Calculated properties

## tetragonal Hg$_{4}$Ag$_{3}$ (#139)
r2SCAN results
formation energy: 0.06 eV atom⁻¹
experiment: Hg4Ag3 (phase not stated): formation enthalpy -1.3 kJ/mol, or -0.0019 eV/atom

## monoclinic ordered Hf$_{0.5}$Zr$_{0.5}$O$_{2}$ (#7)
BEEF-vdW results
formation energy: -3.54 eV atom⁻¹